Within r2SCAN+rVV10, amorphous HfO2 with 2.5 HF nm⁻² adsorbed on the clean surface (1.20 nm² surface cell) (remark: a rebuilt layer, which a real surface needn't reach; from a provisional projection; one patch of a glass that a learned potential made) is found to have a ⟨ICOHP⟩ of F–Hf bonds, added F bound to 2 Hf of -3.97 eV and a mean ICOBI per F–Hf bond, added F with 2 Hf neighbours of 0.41.